DFT results

Pt2CuIn4 (R-3m, rhombohedral) / optB88-vdW / electronic density of states near the Fermi level (within about 0.4 eV): 0.439 states/eV per atom